Calculated properties

Calculations on a surface Co atom (bonded to 7 Si, and to Hf of the adsorbate; 0.6 Å below the adsorbate-free surface's top heavy atom; one of 3 alike) beside intact adsorbed Hf(NEtMe)4 on bare CoSi2(111), ending in a Si-Co-Si trilayer (coverage 0.91 per nm²) with RPBE ΔSCF on r2SCAN+rVV10 geometries (remark: its lab check passed, but had no case like this; its calibration, in a metal, may not carry over) yield a core-level Co 2p3/2 binding energy (from the Fermi level, calibrated to one measured line) of 778.44 eV.
With RPBE ΔSCF on r2SCAN+rVV10 geometries, we obtain for a surface Co atom (bonded to 9 Co, and to In of the adsorbate; level with the adsorbate-free surface's top heavy atom; one of 3 alike) beside reacted InMe3 (split into CH3In (on Co) and 2 × CH3 (on Co)) on Co(0001) (clean surface) (coverage 1.19 per nm²) (remark: its lab check passed, but had no case like this; its calibration, in a metal, may not carry over; other products may be lower; about the mean of a spin-split line) a core-level Co 2p3/2 binding energy (from the Fermi level, calibrated to one measured line) of 778.11 eV.